bare W(110) surface, reaction SiH3(NiPr2) → SiH3* + NiPr2* (SiH3(NiPr2) = (diisopropylamino)silane) at a full inhibitor layer of butanethiol (bound by BuSH → C4H9S* + ½ H2; 6.1 per nm²), 1.48 nm² periodic slab, gas held at 10 Pa / transition-state theory on optB88-vdW//r²SCAN+rVV10 (remark: not checked against measurements; from a constrained structure, not a true saddle; the final products' energy is unknown; the inhibitors move aside, over an unknown barrier; with estimated vibrations) / log10 of the site-normalized net reaction rate in s⁻¹ at 150 °C, with competing channels neglected: -84.9 / log10 of the site-normalized net reaction rate in s⁻¹ at 250 °C, with competing channels neglected: -69.0 / log10 of the site-normalized net reaction rate in s⁻¹ at 350 °C, with competing channels neglected: -58.2
wurtzite-type CoO(0001) surface with a bridging OH coverage of 5.7 nm⁻² (model of the native oxide of Co), H2O adsorbed on a full inhibitor layer of (dimethylamino)trimethylsilane (bound by SiMe3(NMe2) + H* → SiC3H9* + C2H7N; 2.8 per nm²), 1.40 nm² periodic slab, gas held at 10 Pa / transition-state theory on r²SCAN+rVV10 (remark: this method missed its lab check on layers' densities and losses; includes a rearrangement of the surface) / log10(θ) at adsorption-desorption equilibrium for the intact molecule, 250 °C, reactions ignored: -7.7
bare TiN(100), reaction [C4H9S]* + LaCp3 → C5H5* + [C4H9S]La(C5H5)2 (LaCp3 = tris(cyclopentadienyl)lanthanum) at a full inhibitor layer of butanethiol (bound by BuSH → C4H9S* + ½ H2; 5.6 per nm²), 1.78 nm² cell, gas at 10 Pa / transition-state theory on r²SCAN+rVV10 (remark: not checked against measurements; an inhibitor lifts off the surface, over an unknown barrier; from a constrained structure, not a true saddle; the final products' energy is unknown; the reference layer relaxed to a lower form; with estimated vibrations) / log10 of the site-normalized net reaction rate in s⁻¹ at 150 °C, with competing channels neglected: -47.3 / log10 of the site-normalized net reaction rate in s⁻¹ at 250 °C, with competing channels neglected: -38.5 / log10 of the site-normalized net reaction rate in s⁻¹ at 350 °C, with competing channels neglected: -32.5
methylated amorphous SiO2 (a model of SiOCH), with 2.8 Si-CH3 and 1.4 OH per nm², reaction C2H3O2* + N2H4 → AcOH + NHNH2* at a full inhibitor layer of acetic acid (bound by AcOH + OH* → C2H3O2* + H2O; 0.7 per nm²), 1.45 nm² cell, gas at 10 Pa / transition-state theory on r²SCAN+rVV10 (remark: this method missed its lab check on layers' densities and losses; a higher saddle may lie on the way; one patch of a glass that a learned potential made; the slab may have a lower form) / kB T² d ln k/dT for the reaction from the adsorbed state at 250 °C: 0.68 eV / log10(ν / s⁻¹) of the reaction out of the adsorbed state at 250 °C: 12.6 / log10(k/s⁻¹) from the adsorbed state at 250 °C: 6.1 / log kb (base 10, backward reaction, s⁻¹) at 250 °C: 9.8 / log10 of the reaction probability at 250 °C: -6.9
amorphous InGaZnO4 with 6.9 OH per nm², reaction [C6H5N]H* + Ru(EtCp)2 → [C6H5N]Ru(EtCp)* + EtCpH (Ru(EtCp)2 = bis(ethylcyclopentadienyl)ruthenium) at a full inhibitor layer of aniline (bound by aniline + OH* → C6H6N* + H2O; 4.3 per nm²), less one molecule per cell,, 1.16 nm² cell / r²SCAN+rVV10 (remark: not checked against measurements; one patch of a glass that a learned potential made; the slab has a lower form) / reaction energy with the products still adsorbed, referenced to the separated reactants: 2.36 eV / ΔE_rxn (separated reactants → separated products): 2.62 eV
bare Ru(0001) surface, reaction C2H5S2* → C2H4 + HS* + S* at a full inhibitor layer of 1,2-ethanedithiol (bound by ethanedithiol → C2H5S2* + ½ H2; 3.2 per nm²), 1.57 nm² supercell / r²SCAN+rVV10 / S–C separation at the saddle point for the bond that breaks: 2.14 angstrom / minimum possible magnitude of the transition state's imaginary frequency: 342 cm⁻¹ / zero-point energy correction to the activation energy: -0.07 eV
a-HfO₂ (6.7 OH/nm²), HfCl4 adsorbed on a full inhibitor layer of imidazole (bound by imidazole + OH* → C3H3N2* + H2O; 3.3 per nm²), 1.19 nm² supercell / r²SCAN+rVV10 (remark: one patch of a glass that a learned potential made) / minimum Cl(molecule)–H(surface) distance: 2.35 angstrom / precursor Hf height above the top non-hydrogen atom of the undisturbed layer: -1.3 angstrom / q_Bader of the adsorbed molecule: -0.10 e
H–Si(110) (every top-layer Si singly H-terminated), bis(cyclopentadienyl)ruthenium adsorbed, 1.25 nm² periodic slab, gas held at 10 Pa / transition-state theory on HSE06-D3(BJ)//r²SCAN+rVV10 (remark: not checked against measurements) / log10(θ) at adsorption-desorption equilibrium for the intact molecule, 250 °C, reactions ignored: -7.9
bare Co(0001) surface, reaction [C6H5N]H* + CoCp(CO)2 → [C6H5N]Co(CO)2* + CpH (CoCp(CO)2 = dicarbonyl(cyclopentadienyl)cobalt) at a full inhibitor layer of aniline (bound by aniline → C6H6N* + ½ H2; 2.0 per nm²), less one molecule per cell,, 1.47 nm² supercell / r²SCAN+rVV10 (remark: other bonds change too) / dTS(H–C), reacting atoms: 1.31 angstrom / dTS(Co–N), reacting atoms: 1.98 angstrom / dTS(N–H), reacting atoms: 1.39 angstrom / rTS(Co–C), shortest of 5 reacting contacts: 2.28 angstrom / d(Co–C)_TS, longest of 5 reacting pairs: 3.47 angstrom
bare Cu(111) surface, reaction Ru(dmpd)2 → Ru(dmpd)* + dmpd* (Ru(dmpd)2 = bis(2,4-dimethylpentadienyl)ruthenium) at a full inhibitor layer of aniline (bound by aniline → C6H6N* + ½ H2; 5.4 per nm²), less one molecule per cell,, 1.48 nm² periodic slab, gas held at 10 Pa / transition-state theory on r²SCAN+rVV10 (remark: not checked against measurements; a surface atom is drawn up, over an unknown barrier; from a constrained structure, not a true saddle; the inhibitors move aside, over an unknown barrier; with estimated vibrations) / log10(ν / s⁻¹) of the reaction out of the adsorbed state at 250 °C: 14.4 / log10(k/s⁻¹) from the adsorbed state at 250 °C: -19.2
bare Mo(110) surface, reaction [C6H13S]* + MoCl5 → Cl* + [C6H13S]MoCl4* at a full inhibitor layer of hexanethiol (bound by HexSH → C6H13S* + ½ H2; 5.9 per nm²), 1.54 nm² periodic slab, gas held at 10 Pa / transition-state theory on optB88-vdW//r²SCAN+rVV10 (remark: not checked against measurements; each molecule is taken to wait as the bound ion; from a constrained structure, not a true saddle; the adsorbed precursor is ionized, so this holds only at about one per cell; the top may be a constrained point on the way into the layer; with estimated vibrations) / kB T² d ln k/dT for the reaction from the adsorbed state at 400 °C: 2.77 eV / log10(k/s⁻¹) from the adsorbed state at 400 °C: -8.6 / log₁₀ of the forward reaction rate per surface site (s⁻¹) at 400 °C, back reaction ignored: -12.4
amorphous Si3N4 with 4.3 NH2 and 4.3 NH per nm², tetrakis(dimethylamido)hafnium adsorbed on a full inhibitor layer of 1,2-ethanedithiol (bound by ethanedithiol + NH2* → C2H5S2* + NH3; 3.4 per nm²), less one molecule per cell,, 1.16 nm² cell / optB88-vdW//r²SCAN+rVV10 (remark: not checked against measurements; one patch of a glass that a learned potential made; the reference layer relaxed to a lower form; the slab has a lower form) / molecular adsorption energy (negative if bound): -1.17 eV